Computed values

| crystal | space group | system | theory | remark | theoretical band gap narrowing [eV] | valence band edge relative to the perfect crystal's [eV] | conduction band edge relative to the perfect crystal's [eV] |
|---|---|---|---|---|---|---|---|
| GaN | P6_3mc, No. 186 | (11-20) inversion domain boundary with the IDB* structure, repeat distance 30 Å | HSE06 on r²SCAN geometries | not checked against measurements; a shift away from the gap comes only from the repetition | -0.010 | 0.006 | 0.016 |